According to DFT (PBE), Ti₂CN in P4/mmm has a mean atomic volume of 9.8 Å³/atom. According to rSCAN, calcium magnesium titanium oxide (CaMgTi₂O₆) in Imm2 has an orientationally averaged effective hole mass (harmonic average) of 0.991 m_0. According to DFT (PBE), Sn3C2Ge in I-4m2 (+1.5% uniaxial strain along [110]) (remark: doubtful) has a mean density of states in a window of roughly ±0.2 eV centred on EF of 0.107 states/eV per atom. According to DFT (r2SCAN), a sheet of zirconium tin sulfide (Zr₃SnS₈) has an effective mass of electrons of 0.18 m_0. At the DFT (PBE) level, Ta3SnSe6 in P63/mcm shows a mean density of states in a window of roughly ±0.4 eV centred on EF of 0.305 states/eV per atom. At the r2SCAN+SOC level, intermetallic NbWAl₆ in P4/mmm (at a pressure of 4 GPa) shows a mean atomic volume of 14.9 Å³/atom. According to DFT-LDA, TaGeC2 in P3m1 (P3m1 order with 38% unlike pairs) has a ρ of 9.060 g/cm³, a mean NN distance of 2.005 Å, a lattice constant a of 3.250 Å and a lattice constant c of 22.25 Å. At the AM05 level, CuPt-ordered InGaSb₂ (uniaxial strain ∥ [112̄0]: +1%) (remark: doubtful: it includes the strain energy of another functional's geometry) shows an energy difference ΔE with respect to the unstrained lattice of 0.196 meV per atom. At the PBE0@PBE level, GaAlSb2 in R3m (-3% uniaxial strain along [11-20]) shows a calculated energy gap of 1.52 eV. At the DFT (PBEsol) level, gallium vanadium arsenide (Ga₃V₂As₃) in R32 shows a mean density of states in a window of roughly ±0.2 eV centred on EF of 0.622 states/eV per atom, a spin polarization near the Fermi level of 27.10 % and a maximum local spin moment of 0.704 μ_B. At the DFT (r2SCAN) level, hafnium tantalum silicide (HfTa₃Si₄) in Pmma shows a calculated energy gap of 0.00 eV. According to DFT (PBE), SnSi3CGe3 in Cm (-1.5% biaxial strain in the (001) plane) (remark: doubtful: the gap is so narrow that the bands may be inverted) has an orientationally averaged effective hole mass (harmonic average) of 0.170 m_0.